First-principles data

CsI2Br (Pnma, orthorhombic) by r²SCAN, of the electrons alone, at long wavelengths -> index of refraction 2.024, Δn 0.579